{"compound": "clean Pt(111)", "system": "ordered monolayer of the phosphonic acid C12H27O3P (R-PO(OH)2 → RPO3* + H2, R = dodecyl), grafting density 4.28 molecules/nm², 2 per simulation cell", "method": "rev-vdW-DF2", "remark": "this kind of calculation missed its lab check", "monolayer thickness (from the uncoated surface's top atom to the molecules', not counting H) [Å]": 14.4}
{"compound": "4H-SiC(0001), with one OH on each top Si atom", "system": "ordered monolayer of the silanetriol C6H3F5O3Si (O-H* + R-Si(OH)3 → O-Si(OH)2R* + H2O, R = pentafluorophenyl), grafting density 3.05 molecules/nm², 1 per simulation cell", "method": "rev-vdW-DF2", "remark": "this kind of calculation missed its lab check; on the hexagonally stacked one of this polytype's two terraces; the silanes aren't cross-linked", "monolayer thickness (from the uncoated surface's top atom to the molecules', not counting H) [Å]": 6.1}
{"compound": "uncovered (110) surface of SnO₂ with the rutile structure", "system": "ordered monolayer of the phosphonic acid C10H6F17O3P (R-PO(OH)2 → RPO3H* + H*, R = 1H,1H,2H,2H-perfluorodecyl, H* on a surface anion), grafting density 3.11 molecules/nm², 2 per simulation cell", "method": "rev-vdW-DF2", "remark": "this kind of calculation missed its lab check; sensitive to the slab's thickness; a proton has passed between the heads, so the equation gives their average form", "monolayer thickness (from the uncoated surface's top atom to the molecules', not counting H) [Å]": 13.5}
{"compound": "clean Cu(100)", "system": "ordered monolayer of the thiol C11H25NS (R-SH → RS* + ½ H2, R = 11-aminoundecyl), grafting density 4.51 molecules/nm², 2 per simulation cell", "method": "rev-vdW-DF2", "remark": "this kind of calculation missed its lab check; without the metal adatoms that real thiolates bind", "monolayer thickness (from the uncoated surface's top atom to the molecules', not counting H) [Å]": 14.1}